Formula, Symmetry, Functional, Remark, Result
Ti2RuFe, #123, RPBE, doubtful, average DOS within approximately ±0.2 eV of the Fermi level 0.322 states/eV per atom
perovskite cesium cadmium fluoride, -, PBEsol0, -, calculated band-gap energy 5.4 eV